Relaxed structures from a DFT study of the aqueous oxidation of the Si-P bond of SiH2(OH)-PH2 (a cluster model of phosphorus-doped silicon) by ClO⁻; 3 further explicit waters

They can include metastable forms and fragments. Learned potentials proposed many of the starting structures.

The reactants' complex (1 Cl, 11 H, 5 O, 1 P and 1 Si atoms, charge -1, singlet), relaxed in B3LYP-D4 in a continuum of water:
19
pbc="F F F"
O -0.896 0.054 0.875
Si -0.323 -1.139 1.853
P 1.575 -0.633 2.981
O 0.621 0.91 -0.983
Cl 1.355 2.364 -0.495
O -1.308 1.302 -2.769
O 2.439 -1.054 -1.1
O -3.078 0.131 -0.909
H -0.269 0.421 0.145
H -1.381 -1.426 2.852
H -0.031 -2.379 1.084
H 2.278 -0.175 1.833
H 1.141 0.66 3.384
H -0.533 1.178 -2.146
H -1.097 0.76 -3.544
H 2.695 -1.223 -0.182
H 1.78 -0.308 -1.043
H -2.552 0.525 -1.641
H -2.414 0.032 -0.195

The products' complex (1 Cl, 11 H, 5 O, 1 P and 1 Si atoms, charge -1, singlet), relaxed in B3LYP-D4 in a continuum of water:
19
pbc="F F F"
O -2.377 -0.636 0.007
Si -1.439 -1.374 1.136
P 2.054 -1.126 -1.219
O 1.528 0.281 -1.063
Cl -1.034 3.675 0.213
O -1.072 1.093 -1.567
O 0.884 1.472 1.353
O -0.843 -0.352 2.276
H -1.101 1.941 -1.06
H -2.308 -2.336 1.845
H -0.311 -2.067 0.46
H 1.157 -2.008 -1.845
H 3.228 -1.206 -1.988
H -0.139 0.792 -1.469
H 1.193 1.052 0.518
H 2.381 -1.754 -0.004
H -1.925 0.006 -0.614
H -0.181 0.336 1.974
H 0.306 2.212 1.046

An intermediate (1 Cl, 11 H, 5 O, 1 P and 1 Si atoms, charge -1, singlet), relaxed in B3LYP-D4 in a continuum of water:
19
pbc="F F F"
O -1.798 -0.569 1.303
Si -1.001 -0.943 -0.244
P 1.046 -1.31 0.718
O -0.258 -0.978 -2.021
Cl 0.251 -2.462 -2.696
O 1.636 0.975 -2.056
O 0.999 2.723 0.095
O -0.641 1.717 2.184
H -1.815 -1.297 1.943
H -1.303 0.436 -0.717
H -1.84 -2.126 -0.585
H 0.595 -2.199 1.731
H 1.528 -2.334 -0.138
H 2.479 0.553 -1.834
H 0.984 0.229 -2.093
H -1.106 0.879 1.922
H 1.167 2.05 -0.599
H 0.426 2.291 0.766
H -1.349 2.364 2.318
